At the DD-RSH-CAM with spin-orbit coupling level, Ca2Zn2P3 (space group C2/m) shows a calculated band gap of 0.99 eV.

At the HSE level, CsAgCO3 (space group Ibca) shows a calculated band gap of 4.03 eV.

At the HSEsol level, Sc3MoN4 (space group I-43m) shows a calculated band gap of 1.56 eV.

At the HSE level, Ni2FeSbO6 (space group R3) shows a calculated band gap of 3.30 eV.